At the rev-vdW-DF2 level, the band of the Si-O stretch of O bonded to Hf and Si (mixed with the Hf-O stretch of O bonded to Hf and Si; the higher in wavenumber of 2 such; one mode per cell) at the reacting site after the step Hf-O-H* + SiMe3(NMe2) → Hf-O-SiMe3* + HNMe2 (earlier: HfCl4 binds at O-H and loses Cl as HCl, then H2O replaces the grafted group's Cl with OH, releasing HCl (three times)) on hydroxylated α-cristobalite SiO2(101) (single silanols, 4.9 OH/nm²) (1.6 nm² cell) (remark: not checked against measurements; another conformer than in r2SCAN+rVV10; the product may have lower forms) shows an IIR per cell (E ⊥ surface) of 120 km/mol.